crystal	case	method	remark	change in mean BE(O 1s) − mean BE(In 3d) vs. crystalline In2O3 [eV]	shift in mean XPS binding energy difference (O 1s − Ga 2p), referenced to crystalline β-phase Ga2O3 [eV]	change in mean BE(O 1s) − mean BE(Zn 2p) vs. crystalline ZnO [eV]
amorphous In-Ga-Zn-O (In:Ga:Zn = 1:1:2)	defect-free, quenched sample 7	r2SCAN ΔSCF	such values missed their lab check; a learned potential made the glass	0.12	-0.30	-0.34
amorphous In-Ga-Zn-O (In:Ga:Zn = 3:2:1)	defect-free, quenched sample 8	HSE06 ΔSCF on r2SCAN geometries	such values missed their lab check; a learned potential made the glass	0.17	-0.26	-0.22